DFT results

Crystal & Symmetry & Theory & Magnetization M [μB/atom] \\
\hline
KCu$_{3}$S$_{3}$ & C2/m & r²SCAN+rVV10 & 0.00 \\
Sr$_{2}$CuTaO$_{6}$ & C2/m & DFT (r2SCAN) & 0.00 \\
CsKSr$_{2}$Cl$_{6}$ & R3 & r²SCAN+rVV10 & 0.00 \\
hafnium titanate (HfTiO$_{4}$) & C2/m & DFT (r2SCAN) & 0.00 \\